Relaxed structures from a DFT study of the reaction NbCl5* → NbCl4* + Cl* on Si-terminated NbSi2(10-12) precovered with 3.3 N(CH3)2 per nm²

They can include metastable forms and reference structures, such as a clean host or a free molecule. Learned potentials proposed many of the starting structures, and made any amorphous part.

A slab (C10H30N5Nb27Si60), relaxed in rev-vdW-DF2 with the first 45 atoms held:
132
Lattice="14.3393 0 0 -4.658 10.7008 0 0 0 25" pbc="T T F"
Si 10.837 1.617 6
Si 6.56 2.243 6.037
Si -0.275 5.184 6
Si 9.787 5.81 6.037
Si 2.952 8.751 6
Si -1.325 9.377 6.037
Si 13.782 0.504 6.487
Si 2.67 4.071 6.487
Si 5.897 7.638 6.487
Nb 8.364 0.541 6.881
Si 4.105 1.081 6.863
Nb 11.592 4.108 6.881
Si 7.332 4.648 6.863
Nb 0.479 7.674 6.881
Si 10.559 8.215 6.863
Nb 0.284 2.986 7.313
Nb 3.511 6.553 7.313
Nb 6.738 10.12 7.313
Nb 1.702 0.082 7.744
Nb 4.929 3.648 7.744
Nb 8.156 7.215 7.744
Si 9.119 3.031 7.763
Si -1.993 6.598 7.763
Si 1.234 10.165 7.763
Si 12.238 1.901 8.138
Si 1.126 5.468 8.138
Si 4.353 9.035 8.138
Si 6.803 2.023 8.588
Si 2.526 2.649 8.626
Si 10.03 5.59 8.588
Si 5.753 6.216 8.626
Si -1.082 9.157 8.588
Si 8.981 9.783 8.626
Si 9.748 0.911 9.076
Si -1.364 4.478 9.076
Si 1.863 8.045 9.076
Nb 4.331 0.947 9.47
Si 0.071 1.487 9.451
Nb 7.558 4.514 9.47
Si 3.298 5.054 9.451
Nb 10.785 8.081 9.47
Si 6.525 8.621 9.451
Nb 10.589 3.393 9.901
Nb -0.523 6.96 9.901
Nb 2.704 10.526 9.901
Nb 12.004 0.498 10.294
Si 5.098 3.433 10.316
Nb 0.905 4.064 10.3
Si 8.31 6.987 10.312
Nb 4.128 7.633 10.316
Si -2.8 10.562 10.338
Si 8.224 2.299 10.71
Si 11.442 5.867 10.698
Si 0.315 9.439 10.724
Si 12.841 3.082 11.178
Si 5.975 5.987 11.222
Si 1.713 6.622 11.188
Si 9.179 9.576 11.216
Si 4.973 10.255 11.151
Si 2.684 2.412 11.294
Si 5.687 1.324 11.746
Si 8.932 4.908 11.704
Si -2.145 8.473 11.729
Nb 0.272 1.393 12.032
Nb 3.522 4.953 12.027
Nb 6.776 8.506 12.03
Si 10.454 1.871 12.213
Si -0.703 5.448 12.179
Si 2.635 8.956 12.154
Nb 6.584 3.769 12.403
Nb 9.782 7.365 12.404
Nb 3.366 0.195 12.455
Nb 11.193 4.414 12.802
Si 12.27 0.263 12.884
Nb 7.954 0.866 12.882
Si 1.104 3.926 12.906
Si 4.425 7.28 12.929
Nb 0.127 7.923 12.916
Si 4.203 2.744 13.169
Si 7.41 6.201 13.213
Si -3.766 9.796 13.183
Si -2.32 6.774 13.532
Si 4.894 9.559 13.454
Si 1.081 10.248 13.461
Si 8.911 3.303 13.574
Si 12.866 2.618 13.791
Si 2.004 6.318 13.868
N 3.68 1.667 14.558
H 1.571 1.936 14.59
N -1.224 7.377 14.861
N 4.34 10.561 14.854
H 10.637 1.21 14.987
H -1.893 9.384 15.041
H 5.734 1.533 15.148
H 3.903 4.531 15.101
H -0.586 5.373 15.226
H 2.83 9.122 15.243
H 14.098 0.459 15.348
C 2.41 1.835 15.284
N 12.968 2.233 15.504
N 2.532 6.069 15.534
C 9.926 0.691 15.638
C 4.729 1.514 15.592
C -1.633 8.532 15.682
C -0.963 6.244 15.78
C 3.461 9.836 15.787
H 2.239 0.942 15.909
H 2.435 2.723 15.944
C 3.654 5.231 15.909
H 11.701 3.84 15.988
H 4.595 0.56 16.131
C 13.608 1.081 16.11
H 4.564 5.835 16.107
H 9.346 1.441 16.203
H 4.661 2.344 16.321
H -1.897 5.962 16.298
H 1.447 7.708 16.295
H -2.506 8.279 16.314
H -0.793 8.828 16.334
H 2.81 10.549 16.323
H 10.49 0.065 16.355
C 12.299 3.065 16.49
H -0.23 6.537 16.538
H 4.07 9.288 16.529
H 12.866 0.45 16.638
C 2.145 6.93 16.635
H 3.424 4.655 16.828
H 0.027 1.392 16.855
H 11.616 2.459 17.116
H 3.032 7.427 17.071
H -1.314 3.553 17.17
H 1.67 6.352 17.452
